Simulation summary

We ran HSE06-D3(BJ)//r2SCAN+rVV10 on the reaction In(CH3)3(g) + H* → In(CH3)2* + CH4(g) (exchange with a surface group; the molecule's C atom bonds to the surface group's H atom, and the rest of the molecule stays on the surface) at a surface In atom on H-precovered InN(0001) (3/4 ML H, 1.30 nm² supercell) (remark: not checked against measurements; a carrier lies partly on the slab's underside; its electronic state is in doubt; other bonds change too; the product isn't quite the equation's) and found that its reverse barrier from the adsorbed products is 1.90 eV.
When the gas-phase reaction Ru(tmm)(CO)2 + C6H5OH → RuH(OC6H5)(tmm)(CO)2 (second reactant: a molecular model of a phenolic hydroxyl; surface modeled: an oxidised carbon mask, or a resist; tmm: trimethylenemethane) is calculated with transition-state theory with Eckart tunneling on ωB97M-V//ωB97X-D3(BJ) (remark: not checked against measurements; in ωB97M-V at 300 °C it's limited by the product's own Gibbs energy, so only an upper bound; a species has a lower, rearranged form; a lower saddle may exist; needs a change of spin, so may be far slower; the path was sought to a higher form of the product, so it may be slower; a species is a high-lying triplet, not what would really form), the common logarithm of the limiting high-pressure reaction probability per collision via the singlet route at 100 °C is -24.6, the common logarithm of the limiting high-pressure reaction probability per collision via the singlet route at 200 °C is -20.4, the common logarithm of the limiting high-pressure reaction probability per collision via the singlet route at 300 °C is -17.6 and the common logarithm of the limiting high-pressure reaction probability per collision via the singlet route at 400 °C is -15.6.
When a C substitutional on O (CO) in HfZrO4 (hafnium zirconate) (Pc, #7) (O site, CN = 1 Hf + 2 Zr, ⟨d⟩ = 2.11 Å, M = 0 μB (q = 0) and 1 μB (q = -1), metastable geometry for q = -1) is calculated with DFT-HSE06 (remark: one charge is never the lowest (negative U); a lower electronic state was found; one vibration describes it poorly; from an extrapolated curve; such values missed their lab check), the mean number of phonons emitted (Huang–Rhys factor) on relaxing in charge state -1 from the charge 0 geometry is 83.
We ran PBEsol on HSE06 geometries on Ga on Al's site next to a vacancy of O in alpha-Al2O3 (R-3c) (charge +1, spin 1/2, about C1 symmetry, nucleus: Al with 5 O at 1.83 to 1.94 Å, 3.3 Å from the atom with the most spin) (remark: this charge is never the stable one; the isotropic part lacks core polarization) and found that its isotropic ²⁷Al HFCC is 80.8 MHz and its axial part b of the aluminum-27 hyperfine interaction (A∥ = A_iso + 2b) is 8.37 MHz.
When an O atom (bonded to 1 Ga and 2 Zn; 2.84 Å from the defect) at an O vacancy holding one H (charge -1; as H on metal; the missing O was bonded to 1 Ga and 3 Zn; nearest metals Ga at 1.8 Å, Zn at 2.6 Å, Zn at 2.6 Å, Zn at 2.7 Å and Ga at 2.8 Å) in amorphous Ga-Zn oxide (Ga:Zn = 1:1) is calculated with LAK on r2SCAN geometries (remark: such values missed their lab check; a learned potential made the glass; metals trap two of the electrons; includes a lasting rearrangement of the glass), the ¹⁷O quadrupole coupling constant (C_Q) is 3.28 MHz.
We ran DFT-r2SCAN on an O atom (bonded to 3 Ga; 3.31 Å from the defect) at an O vacancy holding one H (charge -1; as H on metal; the missing O was bonded to 1 In, 1 Ga and 1 Zn; nearest metals Ga at 1.5 Å, In at 1.8 Å, Zn at 2.3 Å, In at 3.4 Å and Ga at 3.6 Å) in amorphous mixed oxide of indium, gallium and zinc in the atomic proportions 1:4:1 (remark: not checked against measurements; a learned potential made the glass; metals trap two of the electrons, and in HSE06 such forms are almost never as stable as charge +1; without the cell's charged background, about 0.2 eV higher per unit of positive charge; with the core hole its sign may differ) and found that its initial-state contribution to the O 1s binding energy shift from the average over O atoms in the defect-free film is 0.06 eV and its initial-state O 1s core-level binding energy shift relative to the same atom in the defect-free structure is -0.01 eV.
We ran ωB97X-D3(BJ) on an intermediate formed when Pt(CH2CHCH2)2 undergoes gas-phase ligand exchange with GeH4 to yield PtH(CH2CHCH2) and GeH3CH2CHCH2 (singlet, containing the reactant's Pt–C bond and the product's Pt–H bond but no other reacting bond) and found that its d(Ge–C) for the bond formed by the reaction is 3.28 angstrom and its Mayer bond order of the new Ge–C bond made by the reaction is 0.00.
When gaseous TiF2(OH)2 (name: difluorodihydroxotitanium) is calculated with binary-encounter-Bethe (BEB) theory on G0W0 levels//ωB97X-D3(BJ) (remark: not checked against measurements), the rate coefficient for ionization by electron impact (Maxwell–Boltzmann distribution, k_BT_e = 2 eV) is 5.9e-17 m³/s, the rate coefficient for ionization by electron impact (Maxwell–Boltzmann distribution, k_BT_e = 3 eV) is 7.8e-16 m³/s, the rate coefficient for ionization by electron impact (Maxwell–Boltzmann distribution, k_BT_e = 5 eV) is 7.2e-15 m³/s and the rate coefficient for ionization by electron impact (Maxwell–Boltzmann distribution, k_BT_e = 10 eV) is 4.8e-14 m³/s.
When the O vacancy next to a Sc substitutional on Hf (VO–ScHf) in o-hafnium dioxide (Pca2_1, #29) (charge +2, spin 1/2, on the O site with 3 Hf at a mean 2.10 Å, about C1 symmetry, nucleus: O with 2 Hf at 2.15 to 2.24 Å and 1 Sc at 2.26 Å, with the most spin) is calculated with r2SCAN on HSE06 geometries (remark: the electron may be partly the host's own; in a test radical the isotropic part was over 25% off the all-electron value), the isotropic part of the ¹⁷O hyperfine tensor is -88.0 MHz and the axial component of the ¹⁷O hyperfine tensor, (A∥ − A_iso)/2 is -108 MHz.
When the nearest metal to an H on metal at an O vacancy holding one H (charge -1; with two electrons trapped on metals) in low-density amorphous structure of InGaZnO4 at 4.75 grams per cubic centimetre is calculated with LAK ΔSCF on r2SCAN geometries (remark: not checked against measurements; a learned potential made the glass; most sites may ionize in a larger cell; some sites include a lasting rearrangement of the glass; most sites are probably less stable than at charge +1), the 1-standard-deviation spread of the Ga 2p XPS chemical shift over the 17 sites at which that atom is gallium is 0.27 eV.
We ran B3LYP-D4/C-PCM on the wet-chemical oxidation of the Si-H bond in a SiH2(GeH3)-H cluster representing SiGe by aqueous ClO⁻ (1 M etchant, +3 explicit H2O, multi-step oxidation) (remark: this method missed its lab check; only the oxidant's O transfer was searched, and its Cl transfer may be much faster) and found that its Gibbs free energy increase at 25 °C between the two points that define the ωB97M-V barrier is 71.5 kJ/mol.
When a free-standing [10-10] NW (diameter 1.05 nm) of Re (rhenium) (P6_3/mmc, #194) (28 atoms/cell, 300 K, I ∥ wire axis, site-projected within atomic spheres) is calculated with DFT-r2SCAN (remark: magnetic here, unlike the bulk, perhaps spuriously; functionals differ widely on its moments), the relative contribution of under-coordinated atoms to the ballistic conductance is 77.0 %.
When an N atom (bonded to 3 Si at 1.74 to 1.87 Å; 2.6 Å from the defect's centre; 1.9 Å into the amorphous Si4O5N2 from the interface) at a Si dangling bond (backed by three Si, a centre of the Pb family) with added OH (charge 0; 0.7 Å into the Si from the interface) in a stack of Si4O5N2 on Si(001) is calculated with r2SCAN ΔSCF on HSE06 geometries (remark: atoms' shifts narrowly missed their lab check; one small model of the interface), the N 1s chemical shift from the average binding energy in the bulk-like region of the amorphous Si4O5N2 in the absence of the defect is 0.16 eV.
When H3PO4-mediated aqueous cleavage of the Hf-O bond, doped/mixed HfO2 cluster model Hf(OH)3-OY(OH)2(H2O) (1 M etchant, 3 more waters treated explicitly, bond from the metal to the incoming group forms first) is calculated with r2SCAN-D4/SMD//B3LYP-D4 (remark: this method missed its lab check; in ωB97M-V/SMD it lies below a neighboring minimum, so is no barrier from that side; includes the metal's uptake of water; the metal may hold too few waters; forms with a further bridge, which can be much lower, were left out), the G(TS2) − G(separated reactants) for H transfer at 25 °C is -165.9 kJ/mol.
We ran PBEsol + Kubo-Greenwood on random substitution of nickel by aluminum in Ni3Al (trinickel aluminide) (Pm-3m, #221) (5.8 per 100 lattice sites, i.e. 8% of the Ni sublattice, ferromagnetic initialization, static lattice, directionally averaged) (remark: the extrapolation to zero broadening is over 20% unsure; spin-orbit coupling, which is left out, would probably raise it; any ferromagnetism of this host is weak, and may not be real) and found that its spin-up residual resistivity (spin parallel to the initial moments) is 100 μΩ·cm and its single-spin-channel residual resistivity ρ0 (spin antiparallel to the initial magnetisation) is 110 μΩ·cm.
When substitutional Zn next to substitutional N (ZnSi–NSi) in diamond cubic elemental silicon (Fd-3m, #227) (total spin moment of 1 μB in the 0 charge state and 0 μB in the -1 charge state) is calculated with HISS, the ΔQ (0/-1) is 1.56 amu^½ Å and the largest single-atom relaxation between charge states 0 and -1 is 0.13 angstrom.